Computed values

When Mg2WSe5 (P-6m2) is calculated with r2SCAN+rVV10, the formation energy is -0.69 eV/atom. When Mg₃ScAlN₄ (magnesium scandium aluminum nitride) (C2/c) is calculated with r2SCAN meta-GGA, the formation energy is -1.34 eV/atom. When AuTaSe (gold tantalum selenide) (P-3) is calculated with r2SCAN+rVV10, the formation energy is -0.32 eV/atom. We ran r2SCAN+rVV10 on TiAgAu₂P₅ (titanium silver gold phosphide) (P2₁/m) and found that its formation energy is -0.17 eV/atom. When PtGa₂SiS₆ (P2₁/c) is calculated with HSE06+D3, the formation energy is -0.71 eV/atom. We ran r2SCAN meta-GGA on YNiSi (yttrium nickel silicide) (P-6m2) and found that its formation energy is -0.82 eV/atom. When VGaSi₂ (vanadium gallium silicide) (C2) is calculated with r2SCAN meta-GGA, the formation energy is -0.32 eV/atom. When Li₂VO₂ (lithium vanadium oxide) (P-3m1) is calculated with r2SCAN+U, the formation energy is -2.07 eV/atom. We ran r2SCAN+rVV10 on FePdSb₄ (iron palladium antimonide) (P2/m) and found that its formation energy is -0.16 eV/atom. When Ca3MoO5 (C2/m) is calculated with r2SCAN meta-GGA, the formation energy is -2.77 eV/atom. When VTlH (Pmmn) is calculated with r2SCAN meta-GGA, the formation energy is -0.12 eV/atom. We ran r2SCAN meta-GGA on CaAl₅P₃ (calcium aluminum phosphide) (Pm) and found that its formation energy is -0.61 eV/atom. We ran r2SCAN meta-GGA on ThFeCH (P4₂/mmc) and found that its formation energy is -0.35 eV/atom. When ZrWSe₄ (zirconium tungsten selenide) (P312) is calculated with r2SCAN+rVV10, the formation energy is -1.09 eV/atom. Experiment gives Sb2Te3 (rhombohedral, R-3m) a formation enthalpy of -56.5 kJ/mol (298 K). We ran r2SCAN+rVV10 on antimony tritelluride (Pnma) (spin-unpolarized) and found that its formation energy is -0.10 eV/atom. We ran r2SCAN meta-GGA on Zr₃Nb₂Sn₂Si (zirconium niobium tin silicide) (Fmm2) and found that its formation energy is -0.60 eV/atom. When Cu₃Mg₂OsO₆ (copper magnesium osmium oxide) (C2/m) is calculated with r2SCAN+U, the formation energy is -1.63 eV/atom. We ran r2SCAN meta-GGA on V₂Cr₃Si (vanadium chromium silicide) (Cmcm) and found that its formation energy is -0.22 eV/atom. We ran r2SCAN meta-GGA on intermetallic Y₂Sc₃Ni₃ (P2₁/c) and found that its formation energy is -0.30 eV/atom. When IrMo₃Te₅ (iridium molybdenum telluride) (P-1) is calculated with r2SCAN+rVV10, the formation energy is -0.28 eV/atom. When WGa9 (Pbam) is calculated with r2SCAN meta-GGA, the formation energy is 0.00 eV/atom. When Ir₂WTe₆ (iridium tungsten telluride) (P-1) is calculated with r2SCAN+rVV10, the formation energy is -0.24 eV/atom. We ran r2SCAN+U on Mn₆Fe₁₇O₃₂ (manganese iron oxide) (C2/m) and found that its formation energy is -1.75 eV/atom. When BaCuB₂O₅ (C2) is calculated with r2SCAN+U, the formation energy is -2.49 eV/atom. We ran r2SCAN+U on Sr16Cu8O23 (P-1) and found that its formation energy is -2.37 eV/atom. We ran r2SCAN meta-GGA on RbLiS (rubidium lithium sulfide) (P4/nmm) and found that its formation energy is -1.39 eV/atom. When Fe₁₁O₁₆ (iron oxide) (Pm) is calculated with r2SCAN+U, the formation energy is -1.61 eV/atom. We ran r2SCAN meta-GGA on intermetallic YMgIr₂Zn₂ (Imm2) and found that its formation energy is -0.59 eV/atom. When ScAlSiO₅ (P2₁/c) is calculated with r2SCAN meta-GGA, the formation energy is -3.33 eV/atom. We ran r2SCAN meta-GGA on intermetallic Ni₂NbSn (Cmcm) (spin-unpolarized) and found that its formation energy is -0.17 eV/atom. When TiNi6Ge (P4/mmm) is calculated with r2SCAN meta-GGA, the formation energy is -0.35 eV/atom. When Mg13Rh(CN2)14 (P-3m1) is calculated with DFT (PBEsol), the formation energy is -0.57 eV/atom.